Simulation summary

| compound | case | theory | remark | energy of the equally strained crystal that it was cut from relative to the bulk monoclinic (P21/c) phase without strain [meV per cation] |
|---|---|---|---|---|
| t-HfO2 (001) slab in vacuum (P42/nmc, 6 cation layers) | indices based on a 3.6 × 3.6 × 5.2 Å unit cell, +1.5% in-plane biaxial strain, no adsorbates | r2SCAN+rVV10 | not checked against measurements | 156.7 |
| a free-standing (111) film of 5 cation layers cut from cubic (Fm-3m) ZrO2 | at +1.5% biaxial strain, bare, held to its symmetry | LDA on r2SCAN+rVV10 geometries | not checked against measurements | 126.6 |